| compound | symmetry | method | formation enthalpy [eV/atom] | experiment |
|---|---|---|---|---|
| Ba2ScCrN4 | P-1 | r²SCAN | -1.20 | - |
| magnesium cyanamide | R-3m | r²SCAN | -0.76 | formation enthalpy -0.654 eV/atom (298 K) |
| SnTaO4 | Pnna | r2SCAN+rVV10 | -2.56 | - |
| Hf3MoAs6 | P21/m | r2SCAN+rVV10 | -0.71 | - |